Simulation summary

r2SCAN+U run on SrLaCoRuO6 (space group Pc) finished: nearest neighbours (Ru–O) = 1.94 Å, nearest neighbours (Co–O) = 2.06 Å, nearest neighbours (La–O) = 2.41 Å, nearest neighbours (Sr–O) = 2.49 Å